gaseous Mo(C4H6)(CO)2, name: (butadiene)dicarbonylmolybdenum | G0W0@ωB97X-D3(BJ)//ωB97X-D3(BJ) (remark: not checked against measurements) | binding energy of occupied level 19 counted down from the HOMO, degenerate levels counted once: 33.0 eV | binding energy of occupied level 20 counted down from the HOMO, degenerate levels counted once: 33.8 eV
bilayer of α-In2Se3-type In2Te3 (fourfold side down) sliding from AbBcA BcCaB to AbBcA CaAbC stacking, bottom-up stacking notation, uppercase anions | optB86b-vdW (remark: not checked against measurements; rough, as the gap is nearly or fully closed; a layer's own planes slip at some shifts, so it may keep its form only by symmetry) | electrostatic potential step change (top − bottom, in vacuum): 27.8 mV | reversible 2D polarisation P<sub>⊥</sub> (half the absolute change in perpendicular dipole moment per unit area): 0.123 pC/m
cyclo[CH(SiH<sub>2</sub>)CHCHCHCH]* + * → cyclo[CH(SiH)CHCHCHCH]* + H* on Ti<sub>5</sub>Si<sub>3</sub>(0001) (Si/Ti-terminated) | optB88-vdW//rev-vdW-DF2 (remark: the same calculation in rev-vdW-DF2 missed its lab check; the program warned about an electronic state; the barrier may be too low, as DFT didn't follow the whole path) | forward activation barrier from the adsorbed reactant: 0.69 eV
bare hexagonal La2O3(0001), ordered monolayer of the sulfonic acid C8H18O3S (R-SO3H → RSO3* + H*, R = octyl, H* on a surface anion), 2.99 molecules per nm², 2 per cell | rev-vdW-DF2 (remark: includes a rearrangement of the surface) | number of gauche defects in the chains: 0 per cell | average number of molecule–surface bonds: 4 per molecule | mean d(O_mol–La_surf): 2.81 Å
bare Mo(110), band of the antisymmetric deformation of CH3 bonded to N (the lower in wavenumber of 2 such; 2 modes per cell) at the reacting site before the step NMe2* → NMe* + CH3* (earlier: NMe2 is adsorbed alone), 1.1 nm² cell | r2SCAN+rVV10 (remark: not checked against measurements) | I<sub>IR</sub> per cell (E ⊥ surface): 0.0 km/mol
Pt<sub>2</sub>Si (space group I4/mmm), free-standing (001) slab, 1.29 nm thick,, conduction along [010] at 300 K, 9 layers of atoms, each face ending in silicon | RPBE on rescaled r2SCAN geometries (remark: not checked against measurements) | width-normalized ballistic conductance: 6.34 G₀/nm | area-specific ballistic conductance G<sub>bal</sub>/A: 0.376 ×10¹⁵ S/m² | specific ballistic conductance (G/A) divided by its bulk value: 0.770 | ratio of electrical conductivity to that of the bulk for a common constant relaxation time: 0.517
a free-standing (101) film of 6 cation layers cut from polar orthorhombic (Pca21) ZrO2, polar axis c, with 3 H2O taken up on each face and 1 × (H⁺ taken off on the positive face and H⁺ added on the negative face) per 37 Å² cell | one-shot HSE06 on r2SCAN+rVV10 orbitals and geometries (remark: not checked against measurements; the bare film is only metastable) | change in total energy per cell when the adsorbate-free film takes up H<sub>2</sub>O (negative if stabilizing): -7.978 eV
initially clean Au(100) after adsorption of 8.9 Cl atoms per nm², reaction 1/2 Cl2(g) → Cl(surface), cell area 1.34 nm² | RPBE//r2SCAN+rVV10 (remark: r2SCAN+rVV10 missed its lab check; a rebuilt layer, which a real surface needn't reach) | cumulative average reaction energy up to this coverage, starting from zero: -0.51 eV | mean energy of reaction for raising the coverage from 5.9 per nm² to this value: -0.01 eV